TiZnSn (Amm2); r2SCAN; average volume per atom: 17.7 Å3/atom